- AlSe in R-3m: AFQMC cohesive energy of the solid 3.973 eV atom⁻¹
- Tl2HSI in P4mm: AFQMC cohesive energy of the solid 2.736 eV atom⁻¹
- wurtzite aluminum arsenide in P6$_{3}$mc, hexagonal: AFQMC cohesive energy of the solid 3.899 eV atom⁻¹; vs measured: AlAs (F-43m): cohesive energy 178 kcal/mol (four-coordinate structure)
- SeS3 in P1: AFQMC cohesive energy of the solid 2.827 eV atom⁻¹
- GaAlB2N4 in Cm: AFQMC cohesive energy of the solid 5.719 eV atom⁻¹
- BiPTe$_{2}$IBr in Pm, monoclinic: AFQMC cohesive energy of the solid 2.485 eV atom⁻¹
- calcium silicon nitride in I$\bar{4}$2d, tetragonal: AFQMC cohesive energy of the solid 5.473 eV atom⁻¹
- GaB$_{2}$As$_{3}$ in I$\bar{4}$m2, tetragonal: AFQMC cohesive energy of the solid 4.054 eV atom⁻¹